Computed values

crystal, space group, system, method, result
orthorhombic Hf2Ti2CN3, Cmmm, -, DFT (r2SCAN), formation energy per atom -1.7 eV/atom
calcite-type magnesium carbonate, -, under an applied pressure of 10 GPa, DFT (PBEsol), computed energy gap 5.1 eV
trigonal SrLaAu2P2, P-3m1, "-3.6% strain along [11-20], no Poisson relaxation", hybrid DFT (HSE06), computed energy gap 0.0 eV
C11b molybdenum digermanide, -, -, MS-PBEl, density of states N(E) averaged over approximately E_F ± 0.2 eV 0.178 states/eV per atom; average electron speed at the Fermi level 4.089 10⁵ m/s